formula	system	theory	remark	result
Ru(acac)3 adsorbed on hydroxylated anatase TiO2(001), with 4.7 terminal OH per nm²	coverage 0.39 per nm², intact	r²SCAN+rVV10	the gap nearly closes, so it's sensitive to the cell and method; the real surface's reconstruction is left out	net Bader charge on the adsorbate 0.09 e; vacuum level shift on adsorption -0.69 eV; magnitude of the adsorbate's Hirshfeld spin moment 1.00 μB
gas-phase silylation Pt(MeCp)(CH3)3 + Si2H6 → Pt(MeCp)(SiH3)(CH3)2 + SiH3CH3	-	ωB97X-D3(BJ)	-	reaction entropy at 298 K and 1 bar -6.8 J/(mol K)
regular Si-O bond near the interface of nitrided SiO2 on the Si(001) surface	0.9 Å into the amorphous SiO2 from interface 1, total charge 0, reaction: among the atoms of Si-O + HF, a step that breaks F-H and forms Si-F and O-H	DFT (r2SCAN)	one path at one site in one model; a more direct path may be much lower; not checked against measurements	forward barrier 1.64 eV; reverse barrier 0.62 eV
bare β-Si3N4(10-10)	Hf atom (in C6H17HfN3; bonded to 3 N, and to 2 N of the surface) of reacted Hf(NMe2)4 (split into C6H17HfN3 (on N and Si), H (on N) and C2H6N (on Si)), coverage 0.76 per nm²	r²SCAN ΔSCF on r²SCAN+rVV10 geometries	not checked against measurements; other products may be lower; less sure, as electrons probably drifted into a level that the hole pulls down; less sure for a transition metal in a compound	core-level Hf 4f7/2 binding-energy shift (relative to Hf bonded to 4 N in gaseous Hf(NMe2)4) 1.88 eV; final-state (screening) part of the Hf 4f7/2 shift (relative to Hf bonded to 4 N in gaseous Hf(NMe2)4) -1.09 eV
H3PO4 attack on a Ge(OH)3-OGe(OH)3 cluster representing GeO2 with Ge–O bond rupture in aqueous medium	4 further explicit waters, etchant at 1 mol/L, associative path	r²SCAN-D4/SMD//B3LYP-D4	this method missed its lab check	Gibbs energy of the reactant complex relative to the separated reactants (25 °C) -4.7 kJ/mol; Gibbs energy of the first transition state relative to the separated reactants (Ge-O forms, 25 °C) 20.3 kJ/mol; Gibbs energy of the first intermediate relative to the separated reactants (adduct, 25 °C) 7.3 kJ/mol; Gibbs energy of the second transition state relative to the separated reactants (H transfer, 25 °C) 12.5 kJ/mol; Gibbs energy of the second intermediate relative to the separated reactants (adduct, 25 °C) 13.9 kJ/mol; Gibbs energy of the third transition state relative to the separated reactants (Ge-O breaks, 25 °C) 21.1 kJ/mol
C diffusion along the Σ7 (0001) twist grain boundary in hcp Ru	-	RPBE	the same calculation in r2SCAN missed its lab check	segregation energy from its most stable site in bulk Ru (negative if bound) -1.21 eV
gaseous AsO(OH)2	name: dihydroxooxoarsenic	G0W0@ωB97X-D3(BJ)//ωB97X-D3(BJ)	not checked against measurements	binding energy of occupied level 1 (counted from the highest, with levels of like energy grouped) 10.5 eV; binding energy of occupied level 2 (counted from the highest, with levels of like energy grouped) 11.3 eV; binding energy of occupied level 3 (counted from the highest, with levels of like energy grouped) 11.5 eV; binding energy of occupied level 4 (counted from the highest, with levels of like energy grouped) 11.9 eV; binding energy of occupied level 5 (counted from the highest, with levels of like energy grouped) 12.2 eV; binding energy of occupied level 6 (counted from the highest, with levels of like energy grouped) 12.9 eV
single Co atom adsorbed on the Cu(100) surface at 1/4 ML O coverage	-	transition-state theory on PBEsol	not checked against measurements; the search for paths was incomplete; a saddle lies slightly off the traced path; the added element's arrangement is assumed; the prefactor is assumed, and may be tenfold off	rate per path of hopping in the easiest direction (25 °C) 3.3e-11 s⁻¹; rate per path of hopping in the easiest direction (100 °C) 2e-06 s⁻¹; rate per path of hopping in the easiest direction (250 °C) 0.59 s⁻¹; rate per path of hopping in the easiest direction (400 °C) 690 s⁻¹